Computed values

* NbWS4 in P-6m2, +1.5% biaxial strain in the (0001) plane: GFN1-xTB (tight binding) (remark: without LO-TO splitting) highest zone-center phonon 424 cm-1